Simulation summary

At the r²SCAN ΔSCF on r²SCAN+rVV10 geometries level, a surface O atom (bonded to H and Si, and to Zr of the adsorbate; 0.2 Å above the adsorbate-free surface's top heavy atom) beside intact adsorbed ZrBr4 on α-cristobalite SiO2(101) with 4.9 single silanols per nm² (coverage 0.61 per nm²) (remark: its lab check passed, but had no case like this) shows a core-level O 1s binding energy (from the vacuum level of the adsorbate-free surface, calibrated to one measured line) of 539.83 eV, a core-level O 1s binding-energy shift (relative to the substrate's own line) of 1.86 eV, an initial-state part of the O 1s shift (relative to the substrate's own line) of 1.73 eV and a final-state (screening) part of the O 1s shift (relative to the substrate's own line) of 0.13 eV.

According to transition-state theory on r²SCAN+rVV10, the reaction [C2H5O]* + MoCl5 → Cl* + [C2H5O]MoCl4 at a full inhibitor layer of ethanol (bound by EtOH + OH* → C2H5O* + H2O; 4.7 per nm²) on amorphous Ta₂O₅ surface bearing 4.7 OH groups per nm² (1.27 nm² periodic slab, gas held at 10 Pa) (remark: not checked against measurements; a higher saddle may lie on the way; from a constrained structure, not a true saddle; in the adsorbed product the ligand only bridges to the surface; one patch of a glass that a learned potential made; the products lie above the transition state; the slab has a lower form; the top may be a constrained point on the way into the layer; with estimated vibrations) has a log10 of the net rate per site in s⁻¹, ignoring competing reactions (250 °C) of 1.9, a log10 of the net rate per site in s⁻¹, ignoring competing reactions (400 °C) of 1.3 and a log10 of the net rate per site in s⁻¹, ignoring competing reactions (550 °C) of 1.0.

According to r²SCAN+rVV10 with HSE06 band edges, tantalum incorporated on the molybdenum sublattice in 2H-molybdenum diselenide (optimal growth conditions for doping, Ta at -2.42 eV and Mo at -1.85 eV on a chemical-potential scale where the pure elements are 0) (remark: not checked against measurements) has a formation energy with Fermi level at valence band top (charge -1) of 0.37 eV and a formation energy with Fermi level in mid gap of -0.32 eV.

According to rev-vdW-DF2 on r²SCAN+rVV10 geometries, one N2 molecule in hydrogen-containing amorphous carbon (36 at.% H, cell formula C₉₆H₅₄) (at the bottleneck of a single glass model, 25-ring of C atoms, centered 1.52 Å from the nearest atom of the undeformed glass, closest gas–glass pair N–H at 2.10 Å) (remark: not checked against measurements; the glass is a bond-switching model; for the intact gas, which may also react with the glass) has a barrier to permeation (highest point of the easiest path through the glass, relative to the free gas) of 1.87 eV and a barrier to diffusion (highest point of the easiest path through the glass, relative to the lowest site) of 1.61 eV.